First-principles data

r²SCAN gives tetragonal AgLaOTe [P4/mmm] an atomic volume of 22.8 Å3/atom.

G0W0 from r²SCAN predicts that Zn4Si [I4/m] has a G0W0 electron lifetime at 2 eV of 19.0 fs, an electron inelastic mean free path λ at 2 eV in the G0W0 approximation of 24.5 nm, an electron inelastic mean free path λ at 5 eV in the G0W0 approximation of 4.6 nm, a G0W0 hole lifetime at 2 eV of 13.9 fs and an inelastic mean free path (IMFP) of 2 eV holes from G₀W₀ of 15.4 nm.

HSE06 predicts that the aluminum nitride AlN (remark: with a line 75% as strong at 621 cm⁻¹) has a dominant Raman peak frequency from the HSE06 hybrid functional of 666 1/cm.

r²SCAN gives orthorhombic GeSi2N2 [Cmc2_1] a net magnetization of 0.00 Bohr magnetons per atom.

r²SCAN predicts that trigonal lanthanum bismuth hafnium oxide LaBiHf2O7 [P3_121] has a formation energy from the elements of -3.25 eV atom⁻¹.

r²SCAN+U gives monoclinic magnesium manganese niobium oxide Mg2MnNb2O8(010) [C2/c] a surface energy σ of 1.07 J/m^2.

r²SCAN+rVV10 gives orthorhombic cesium silver cadmium telluride CsAgCdTe2(011) [Pnma] a surface energy σ of 0.41 J/m^2.

PBEsol gives Si2C5 [Pna21] a B_0 of 17 GPa.

Boltzmann equation in r²SCAN predicts that monoclinic cesium mercury aluminum selenide CsHgAlSe3 [C2/c] (temperature: 300) has a BTE-calculated mean phonon thermal conductivity κ_ph at 300 K using the r²SCAN functional of 0.41 W/mK, a 300 K lattice thermal conductivity (LTC) in the lowest-κ direction from r2SCAN Boltzmann transport calculations of 0.30 W/mK, a κ_L,max/κ_L,min at 300 K (r2SCAN, BTE) of 2.00, a mean fractional phonon linewidth ⟨Γ/ω⟩ at T = 300 K from r²SCAN of 3.8 % and a r2SCAN coherence fraction κ_C/(κ_P + κ_C) at 300 K of 30 %.

HSE06 gives orthorhombic ordered Mg0.5Zn0.5S [Cmmm] a formation energy from the elements of -1.23 eV atom⁻¹.

r²SCAN+rVV10 gives the (110) surface of LiAgInAlSe4 [I-4] a surface energy σ of 0.56 J/m^2.

r²SCAN gives monoclinic Hf5O2N5 [C2/m] a crystal density of 11.88 g/cm3, a signed distance to the hull of all other phases (positive above) of 57 meV per atom, a cohesive energy of 7.49 eV atom⁻¹ and a density of states at the Fermi energy of 0.08 per eV per atom.